With BEEF-vdW, we obtain for antimony at the tungsten position in AlWO4 in C2/m (1 in 6) (remark: doubtful) a net magnetic moment of the simulation cell (spin only) of 0.000 μB and a largest single-site spin moment (m_max) of 0.000 μB. Calculations on a sheet of CrSCl in P3m1 (3 layers) with rVV10 (remark: doubtful) yield a CBM depth below vacuum of 5.82 eV. With PBEsol, we obtain for BiRhCa in Pnma a DOS within ~0.4 eV of E_F of 0.600 states/eV per atom. Calculations on Ti4MoC4 in I4/m with r2SCAN+SOC yield a theoretical energy gap of 0.00 eV.